r2SCAN gives orthorhombic VNiAs in #62 a longest distance from As to its first shell of neighbours of 2.637 Å. r2SCAN predicts that monoclinic NbAs₂ in #12 (-1% (100) biaxial strain) has a longest distance from As to its first shell of neighbours of 3.072 Å and a strain normal to the (100) plane of 0.560 %. r2SCAN predicts that In7N2PAs4 in Imm2 has a longest distance from As to its first shell of neighbours of 2.606 Å. HSE06 gives InGaB4As6 in Cm (-2% uniaxial strain along [001]) a longest distance from As to its first shell of neighbours of 2.159 Å and a mean transverse strain of 0.452 %. r2SCAN gives orthorhombic Mg₂ZnAs₂ in #72 (uniaxial strain ε = -1.5% along [001]) a longest distance from As to its first shell of neighbours of 3.006 Å and a mean transverse strain of 0.624 %. r2SCAN gives monoclinic GaB₄AsSb₄ in #8 (-1.2% (001) biaxial strain) a longest distance from As to its first shell of neighbours of 2.190 Å and a strain normal to the (001) plane of 0.577 %. HSE06+D3 predicts that C8H18As2O4 in C2/m has a longest distance from As to its first shell of neighbours of 1.516 Å. r2SCAN gives Ga4Al4P5As3 in Pmm2 (at 2 GPa) a longest distance from As to its first shell of neighbours of 2.422 Å and a change in volume of -2.265 %. r2SCAN predicts that In3PAsSb in Pm (-1% biaxial strain in the (001) plane) has a longest distance from As to its first shell of neighbours of 2.674 Å and a strain normal to the (001) plane of 0.589 %. HSE06 gives Cu3As2O8 in P-1 (remark: not the ground state) a longest distance from As to its first shell of neighbours of 1.715 Å. r2SCAN gives CrAs2 in Pnn2 a longest distance from As to its first shell of neighbours of 2.544 Å. r2SCAN gives Y6As2Sb3Bi in C2/m (-0.5% biaxial strain in the (001) plane) a longest distance from As to its first shell of neighbours of 2.984 Å and a strain normal to the (001) plane of 0.354 %. r2SCAN predicts that orthorhombic ordered In₀.₄Ga₀.₆As in #44 (+1% (001) biaxial strain) has a longest distance from As to its first shell of neighbours of 2.646 Å and a strain normal to the (001) plane of -0.976 %. PBEsol predicts that orthorhombic ordered AlP₀.₅As₀.₅ in #31 (uniaxial strain ε = +1.2% along [010]) has a longest distance from As to its first shell of neighbours of 2.469 Å and a mean transverse strain of -0.305 %. HSE06 predicts that monoclinic ordered RbSr₀.₅Ca₀.₅As₀.₅P₀.₅ in #6 (uniaxial strain ε = +1.5% along [100]) has a longest distance from As to its first shell of neighbours of 3.472 Å and a mean transverse strain of -0.454 %. r2SCAN predicts that orthorhombic ordered In₀.₈Ga₀.₂As₀.₂Sb₀.₈ in #44 (-1.6% (001) biaxial strain) has a longest distance from As to its first shell of neighbours of 2.676 Å and a strain normal to the (001) plane of 1.635 %. HSE06 gives monoclinic Ga₆PAs₅ in #5 (uniaxial strain ε = +3% along [100]) a longest distance from As to its first shell of neighbours of 2.484 Å and a mean transverse strain of -0.732 %. r2SCAN gives monoclinic ordered Ga₂.₅Al₀.₅NAs₂ in #8 (uniaxial strain ε = -1.5% along [001]) a longest distance from As to its first shell of neighbours of 2.496 Å and a mean transverse strain of 0.396 %. r2SCAN gives orthorhombic ordered In₀.₈₇₅Ga₀.₁₂₅P₀.₂₅As₀.₇₅ in #25 (+1% (001) biaxial strain) a longest distance from As to its first shell of neighbours of 2.668 Å and a strain normal to the (001) plane of -1.074 %. r2SCAN predicts that AlAsS2 in P2/c (at 6 GPa) has a longest distance from As to its first shell of neighbours of 2.471 Å and a change in volume of -6.520 %. r2SCAN predicts that orthorhombic ordered Ta₀.₅Nb₀.₅As in #44 (-2.4% (001) biaxial strain) has a longest distance from As to its first shell of neighbours of 2.608 Å and a strain normal to the (001) plane of 2.509 %. r2SCAN+D3(BJ) predicts that monoclinic AsSb₅ in #8 (-1.6% (001) biaxial strain) has a longest distance from As to its first shell of neighbours of 2.698 Å and a strain normal to the (001) plane of 2.150 %. r2SCAN predicts that Nb2AsP in Cm (+1.5% uniaxial strain along [001]) has a longest distance from As to its first shell of neighbours of 2.633 Å and a mean transverse strain of -0.482 %. r2SCAN gives monoclinic Ga₇P₂As₃Sb₂ in #8 (2 GPa) a longest distance from As to its first shell of neighbours of 2.461 Å and a change in volume of -2.788 %. r2SCAN gives orthorhombic Al₃Sb₂As in #63 (uniaxial strain ε = +2.4% along [001]) a longest distance from As to its first shell of neighbours of 2.778 Å and a mean transverse strain of -0.660 %. r2SCAN gives In3GaAs2Sb2 in Pmm2 a longest distance from As to its first shell of neighbours of 2.668 Å. HSE06 predicts that B6As5Sb in Pm (-1% biaxial strain in the (100) plane) has a longest distance from As to its first shell of neighbours of 2.113 Å and a strain normal to the (100) plane of 0.320 %. HSE06 predicts that CdAl4As2P2S in Pm (-0.75% biaxial strain in the (001) plane) has a longest distance from As to its first shell of neighbours of 2.569 Å and a strain normal to the (001) plane of 0.417 %. r2SCAN predicts that monoclinic ordered W₀.₅Mo₀.₅P₁.₂₅As₀.₇₅ in #8 (3 GPa) has a longest distance from As to its first shell of neighbours of 2.596 Å and a change in volume of -1.642 %. r2SCAN predicts that Ga7N3As3Sb in Imm2 (+2% uniaxial strain along [100]) has a longest distance from As to its first shell of neighbours of 2.391 Å and a mean transverse strain of -0.792 %. HSE06 predicts that orthorhombic B₄BiAsSb₂ in #38 (-1.6% (001) biaxial strain) has a longest distance from As to its first shell of neighbours of 2.175 Å and a strain normal to the (001) plane of 0.925 %. HSE06 gives monoclinic BeAs₂ in #15 (-1.6% (001) biaxial strain) a longest distance from As to its first shell of neighbours of 2.416 Å and a strain normal to the (001) plane of 1.105 %.